DFT results

Formula, Symmetry, System, Functional, Density of states N(E) averaged over approximately E_F ± 0.4 eV [states/eV per atom], Strain energy [meV/atom], Uniaxial stress (tension positive) [GPa]
Au6In5, C2/m, -1.5% uniaxial strain along [100], PBEsol, 0.328, 0.935, -1.042